Computed values

the reaction AlCpCl2* → AlCl2* + (Cp)* on Al/Cu-terminated θ-CuAl2(101); rev-vdW-DF2; Al-C distance in the transition state (breaking bond) 2.79 Å; magnitude of the transition state's imaginary frequency (rigid slab) 73 cm-1; net Bader charge on the adsorbate in the transition state -0.43 e; zero-point correction to the forward barrier -0.02 eV
elementary step AlH(CH3)2Cl* + TiCl3* → Ti(CH3)Cl3* + AlH(CH3)Cl* on Al-terminated Al3Ti(110); rev-vdW-DF2 (remark: a lower path, on which other bonds change too, may exist); Al-C distance in the transition state (breaking bond) 2.53 Å; C-Ti distance in the transition state (forming bond) 3.61 Å; magnitude of the transition state's imaginary frequency (rigid slab) 96 cm-1; net Bader charge on the adsorbate in the transition state -2.43 e; zero-point correction to the forward barrier 0.02 eV